formula	symmetry	method	result
Sc₂ZrRu	#44	r²SCAN	average Bader volume of Sc 13.1 Å3; average Bader volume of Zr 24.0 Å3; average Bader volume of Ru 31.2 Å3
simple cubic Bi	Pm-3m	r2SCAN+rVV10	average Bader volume of Bi 33.8 Å3